{"formula": "thulium copper arsenide (TmCuAs2)", "sg": "#129", "xc": "DFT (r2SCAN)", "phonon energy at 50% accumulation of the 77 K electrical resistivity [meV]": 11}
{"formula": "hafnium silicide (Hf5Si3)", "sg": "#193", "xc": "PBEsol+SOC", "phonon energy at 50% accumulation of the 77 K electrical resistivity [meV]": 13}
{"formula": "niobium vanadium carbide (NbV2C)", "sg": "#63", "xc": "DFT (r2SCAN)", "phonon energy at 50% accumulation of the 77 K electrical resistivity [meV]": 23}
{"formula": "YMgCu4 intermetallic", "sg": "#216", "xc": "DFT (r2SCAN)", "phonon energy at 50% accumulation of the 77 K electrical resistivity [meV]": 15}